According to HSE06-D3(BJ) on r²SCAN+rVV10 geometries, a lone CH4 molecule on free-standing monolayer 1H-MoS2 with a hole of one ring made by removing three Mo and three S columns (physisorbed configuration) (remark: the well may be in a higher spin state; the molecule can also react with the sheet) has a size of the largest atomic moment that opposes the main one (in its PAW sphere) of 0.47 μB, a size of the largest atomic moment (in its PAW sphere) of 0.66 μB and a calculated gap between the filled and empty levels at Γ (in a periodic sheet of 72 atoms) of 0.85 eV.